1. Ir8Rh2Co [C2/m, no. 12]: r2SCAN average DOS within approximately ±0.4 eV of the Fermi level 0.994 states/eV per atom, spin polarization near the Fermi level 1.71 %, largest on-site spin moment 1.934 μ_B
2. FeCo3Ni12 [P4/mmm, no. 123], Mn-on-Co substitution (site 1 of 2), 8.33% Mn doping: r2SCAN average DOS within approximately ±0.4 eV of the Fermi level 0.920 states/eV per atom, spin polarization near the Fermi level -70.40 %, total magnetization of the cell 72.45 μ_B, largest on-site spin moment 3.649 μ_B